Calculated properties

HSE06-D3(BJ)//r2SCAN+rVV10 with a ωB97M-V cluster correction gives the reaction O-TaCl4* + H2 → O-TaHCl3* + HCl (co-reactant's ligand exchange; following O-H* + TaCl5 → O-TaCl4* + HCl; the grafted Ta is bonded to one O and one OH of the surface) on α-cristobalite SiO₂(101) surface with 4.9 single silanol groups/nm² (cell area 1.63 nm²) (remark: r2SCAN+rVV10 missed its lab check on barriers) a reaction barrier with respect to the adsorbed initial state of 1.39 eV, an ETS relative to the separated reactants of 1.29 eV, a backward activation energy from the adsorbed product complex of 0.34 eV and an overall barrier height including desorption, max(Ej − Ei) over all states i and later states j of 1.39 eV.